| Compound | Symmetry | Case | Method | Remark | Result |
|---|---|---|---|---|---|
| Hf2S | P63/mmc | -1.6% uniaxial strain along [1-100] | r²SCAN | doubtful | DOS near EF (about ±0.2 eV) 0.439 states/eV per atom |
| HfFe4Ag | F-43m | - | PBEsol | - | DOS near EF (about ±0.2 eV) 1.083 states/eV per atom; spin polarisation near the Fermi level -27.36 %; Voigt–Reuss–Hill shear modulus 97.66 GPa; modulus of elasticity (Hill average) 246.4 GPa; elastic stiffness constant C11 276.8 GPa; elastic stiffness constant C12 119.8 GPa |
| Zr3Ti3N | P1 | at 1.5 GPa | r²SCAN | - | DOS near EF (about ±0.2 eV) 0.881 states/eV per atom |
| CuAu3 | P6_3/mmc | - | HSE06 | - | DOS near EF (about ±0.2 eV) 0.267 states/eV per atom; total-energy difference E − E_Pm-3m 11.98 meV atom⁻¹ |